Computed values

GGA-PBEsol predicts that CaMnC₂O₆ (R3̄, #148) has a volume of 11.1 Å³ per atom.
GGA-PBE predicts that Pb2SSe (P4/mmm) has a formation energy of -0.55 eV per atom.